First-principles data

Formula  Symmetry  System  Method  Remark  Result
SiF3CH3 adsorbed on Si-terminated MnP-type RhSi(011) (axes b < a < c)  -  -  detailed balance with unit sticking on rev-vdW-DF2  this method missed its lab check on binding energies  log10 of the thermal desorption rate constant k_des in s⁻¹ at 200 °C 12.5; log10 of the thermal desorption rate constant k_des in s⁻¹ at 300 °C 12.9; log10 of the thermal desorption rate constant k_des in s⁻¹ at 400 °C 13.2
cubic RuAl  Pm-3m  off-center H on the Ru site  RPBE  not checked against measurements  relative formation energy of H (most stable site = 0) under extreme Ru-rich conditions, at which a native defect forms at no energy cost 1.41 eV; relative formation energy of H (most stable site = 0) under extreme Al-rich conditions, at which a native defect forms at no energy cost 0.37 eV; relative formation energy of H (most stable site = 0) at chemical potentials midway between the two limits 0.89 eV
breakdown of Si(CH3)(OH) already adsorbed on ruthenium (0001) into SiCH3* and OH*  -  -  r2SCAN+rVV10//rev-vdW-DF2  not checked against measurements  ΔE of reaction with adsorbates at infinite separation 0.16 eV
SiO2 (amorphous, 4.1 surface F per nm²)  -  reaction F* + HfCl4 → Cl* + HfFCl3, surface cell area 1.45 nm², p = 10 Pa  transition-state theory on HSE06-D3(BJ)//r2SCAN+rVV10  r2SCAN+rVV10 missed its lab check on sticking probabilities; an unconfirmed saddle; one patch of a glass that a learned potential made; the slab has a lower form; with estimated vibrations  E_a(from adsorbed state, 250 °C) in the Arrhenius rate law 1.05 eV; log k (base 10, k in s⁻¹) for the surface reaction from the adsorbed state at 250 °C 2.2; base-10 logarithm of the reverse rate coefficient in s⁻¹ at 250 °C 7.3; log10 of the reaction probability at 250 °C -8.1
the 180° domain wall on (31-40) in wurtzite BN  -  an IDB* with a kink every 3½ cells, whose step moves those kinks, at +4% biaxial strain across the polar axis  DFT-PBEsol  not checked against measurements  domain wall formation energy (DWE) 748.4 mJ/m²; change in polarization across the domain wall 401.8 μC/cm²
Ge substituting for Zr at the 180° domain wall on (010) in ferroelectric orthorhombic (Pca2_1) ZrO2  -  same tetragonal distortion in both domains, no polar-layer offset, q = 0, defect at nonpolar parent coordinates (0, 0, 0), 54 Å² of DW per defect, DW motion without O leaving its cation tetrahedron  LDA on r2SCAN+rVV10 geometries  not checked against measurements  pristine-wall migration barrier for the same area of wall 0.174 eV
β-phase ZrF4(100) with a single added ZrF4 unit  -  reaction ZrCl2* + F* + HCl(g) → ZrCl3* + HF(g) at the added Zr atom (originally bonded to 6 F), 1.54 nm² supercell  r2SCAN+rVV10  not checked against measurements  ΔE_uptake of the ligand 0.29 eV
a-InGaZnO (In:Ga:Zn = 1:1:4)  -  H atom (neighbours Zn at 1.75 Å (which has 3 O), In at 1.93 Å (5 O); nearest O at 2.81 and 2.90 Å) at an O vacancy holding one H (charge +1; as H on metal; the missing O was bonded to 1 In and 2 Zn; nearest metals Zn at 1.8 Å, In at 2.0 Å, Zn at 3.0 Å, Zn at 3.1 Å and Ga at 3.1 Å)  HSE06 on r2SCAN geometries  such values missed their lab check, which had only other elements; a learned potential made the glass  quadrupolar coupling C_Q(²H) 0.063 MHz; asymmetry parameter of the nuclear quadrupole interaction 0.11